Within ωB97M-V//ωB97X-D3(BJ), gaseous Hf(GeH3)Cl3 (name: trichloro(germyl)hafnium) is found to have a cation relaxation energy (E_relaxed − E_neutral geometry) of -0.72 eV and an energy change of the anion on relaxation from the neutral geometry of -0.43 eV.